Calculated properties

[PBEsol] Ti4Pt4Sn3Si [Amm2] (remark: doubtful): ⟨ε∞⟩ = 19.84, direction-averaged lattice contribution to the thermal conductivity at room temperature = 12.78 W/mK, orientation-averaged phonon thermal conductivity at room temperature for isotopically pure material = 12.96 W/mK, direction-averaged n(0) = 4.455
[r2SCAN] GaB2NSb2 [#156]: formation energy from the elements = 0.15 eV atom⁻¹
[SG4] Au2CuSn [R3m]: computed band-gap energy = 0.00 eV
[LDA] B3N2P [#119], at 3 GPa: computed band-gap energy = 1.30 eV
[r2SCAN] Au5Ag [Cmmm], -0.5% uniaxial strain along [010]: volume per atom = 17.5 A^3/atom
[r2SCAN] ZrNa2Cs2S3Se [#1], on the lattice of Cs2Ag2ZrS3Se: lowest optical phonon frequency at Γ (imaginary shown as negative) = 28.51 cm^-1, ⟨ε∞⟩ = 3.611, direction-averaged n(0) = 1.900
[PBEsol] Al2InNP2 [#44], at 4 GPa: lowest optical phonon frequency at Γ (imaginary shown as negative) = 123.3 cm^-1, direction-averaged lattice contribution to the thermal conductivity at room temperature = 28.17 W/mK, orientation-averaged phonon thermal conductivity at room temperature for isotopically pure material = 28.24 W/mK
[vdW-DF2] Ca2Zn3S4Se [I-4m2]: electron band mass = 0.22 m₀
[r²SCAN+D3(BJ)-ATM] Al2GaScN4 [#156], +1% uniaxial strain along [0001], other dimensions held: computed minimum direct band gap = 3.518 eV
[PBEsol+SOC] CoMnSi2 [#123]: computed band-gap energy = 0.00 eV
[HSE06] Mo6B3C [Amm2]: computed band-gap energy = 0.00 eV
[PET-OMat-S+D3(BJ) (machine-learned potential)] La5NaS8 [I-4]: stiffness matrix element C44 = 33.38 GPa, ν (Hill average) = 0.272, longitudinal wave speed cL in a polycrystal = 4.892 km/s, isotropic aggregate VS = 2.740 km/s, Debye temperature from elastic constants = 319.4 K